crystal, system, method, remark, calculated mean energy of the second-lowest majority-spin impurity band in the gap (above the valence band edge) [eV], calculated bottom of the second-lowest majority-spin impurity band in the gap (above the valence band edge) [eV], calculated top of the second-lowest majority-spin impurity band in the gap (above the valence band edge) [eV], filling of the second-lowest majority-spin impurity band in the gap [%], share on Ce of the second-lowest majority-spin impurity band in the gap [%], share on Ce's neighbors of the second-lowest majority-spin impurity band in the gap [%]
α-Ga2O3 (R-3c) doped with Ce on 3.12% of the Ga sites (1.3×10²¹ cm⁻³), "periodic array of neutral dopants, at the undoped r2SCAN lattice, no spin-orbit coupling", HSE06 on r2SCAN geometries, not checked against measurements; the valence band edge is ill-defined, 3.71, 3.71, 3.71, 100, 98, 1